First-principles data

| Formula | Space group | System | Functional | Bulk modulus B0 [GPa] | experiment |
|---|---|---|---|---|---|
| NbWIr6 | P-6m2 | superlattice, 1/1 stacking | MACE-MPA-0 (machine-learned potential) | 391 | - |
| Sc2TaNbN4 | R3m | superlattice, 1/1 stacking | PET-MAD-S 1.6 (machine-learned potential) | 255 | - |
| NbSeSH | R3m | superlattice, 1/1 stacking | r²SCAN+D3(BJ) | 58 | - |
| Ca2MgGa7 | P-4m2 | - | PET-OMat-S (machine-learned potential) | 48 | - |
| Li2Au2SeS | C2/m | 2 + 2 superlattice | PET-OMAD-S (machine-learned potential) | 27 | - |
| Mg2YLuAu4Zn4 | P2/c | superlattice, 2/2 stacking | SevenNet-l3i5 (machine-learned potential) | 79 | - |
| wurtzite AlN | P63mc | - | PET-MAD-S 1.6 (machine-learned potential) | 193 | bulk modulus = 210 GPa (wurtzite, 300 K, adiabatic, derived from single-crystal stiffnesses) |
| Mo3W3Si2 | R32 | superlattice, 1/1 stacking | GGA-PBEsol | 282 | - |
| RhAuCd2In2 | P4/mmm | superlattice, 2/2 stacking | GGA-PBEsol | 87 | - |
| LaCoInGaBi | Pmmm | superlattice, 1/1 stacking | PET-OMat-S (machine-learned potential) | 61 | - |
| LaYAg2 | Fm-3m | - | PET-OMat-S (machine-learned potential) | 56 | - |
| Co10CuPd | P-6m2 | superlattice, 1/1 stacking | SevenNet-l3i5 (machine-learned potential) | 184 | - |